When tetragonal TiTaNbRh (110) (No. 99) (6.7 Å film) is calculated with PBEsol, the workfunction is 4.4 eV.

We ran v2-sregTM on As substituting for S (site 4 of 4) in WVS2Se2 (P1) (1 in 8) (remark: doubtful: the cell may not be fully relaxed) and found that its DOS within ~0.4 eV of EF is 0.581 states/eV per atom.

We ran PBEsol on the (010) surface of La5Sn2Ge (Pbam) (19.0 Å film) and found that its workfunction is 2.7 eV.

When a Fe-on-Mo substitution (FeMo) (site 2 of 2) in monoclinic Zn3Mo2O9 (No. 11) (1 in 4) is calculated with PBEsol+SOC, the total spin moment ms of the cell is 1.999 μ_B, the maximum local spin moment is 1.238 μ_B and the highest atom-resolved orbital moment mL in absolute value is 0.026 μ_B.

When La3Y3PSb5 (P1) is calculated with PBEsol, the formation enthalpy is -1.3 eV/atom.

When Fe substituting for Co in CoGa2 (Fddd) (1 in 12) is calculated with r2SCAN, the substitutional energy is 0.0 eV.

We ran MACE-MPA-0 (machine-learned potential) on tetragonal Y2Sc2CSn2 (No. 139) and found that its G_VRH is 53.48 GPa, its VRH-averaged elastic modulus E is 130.3 GPa, its elastic stiffness c11 is 162.2 GPa, its elastic stiffness c12 is 45.81 GPa, its elastic stiffness c13 is 34.70 GPa and its elastic stiffness c33 is 142.2 GPa.

We ran LDA on a Cl-on-S substitution (ClS) in tetragonal Cu2GaAlS4 (No. 121) (1 in 16) (remark: doubtful) and found that its total spin moment ms of the cell is 0.091 μ_B and its maximum local spin moment is 0.043 μ_B.

When the neutral Si vacancy (VSi) in monoclinic Cs2SiS3 (No. 12) (36-atom cell) is calculated with r2SCAN+rVV10, the total spin moment ms of the cell is 2 μ_B and the maximum local spin moment is 0.482 μ_B.

We ran HSE06 on monoclinic CoTiRhSe4 (010) (No. 8) (5.2 Å film) and found that its net spin moment is 0.4 μB/atom.

We ran r2SCAN on an In-on-Zn substitution (InZn) (next to 9 Ni and 3 Zn) in hexagonal Ni3Zn4 (No. 176) (1 in 16) and found that its substitutional energy is 0.3 eV.

We ran MS-PBEl on a neutral N interstitial in ZrPd2Si2 (I4/mmm) (25-atom cell, from the pure elements) (remark: doubtful: it includes the strain energy of another functional's geometry) and found that its E_form is 0.8 eV.

When a neutral Sr-on-Ba antisite defect (SrBa) (12-fold site) in hexagonal Ba3SrTa2O9 (No. 176) (30-atom cell) is calculated with r2SCAN, the mean radial displacement of the defect's first coordination shell (positive outward) is -0.006 Å and the max. displacement of host atoms is 0.141 Å.

We ran HSE06 on orthorhombic BaPtBi3 (010) (No. 31) (13.1 Å film) (remark: doubtful: it includes the strain energy of another functional's geometry) and found that its surface energy per unit area is 0.3 J/m2.

When a C-on-S substitution (CS) (site 2 of 2) in monoclinic HfZr3S6 (No. 12) (1 in 18) is calculated with PBEsol (remark: doubtful: the cells may differ in a second way, such as a distortion that only some of them made, so their differences needn't come from the stated change), the DOS within ~0.4 eV of EF is 0.361 states/eV per atom.

We ran HSE06 on a neutral I vacancy in KMnSbI6 (P312) (27-atom cell, from the pure elements) (remark: doubtful: it includes the strain energy of another functional's geometry) and found that its E_form is 1.8 eV.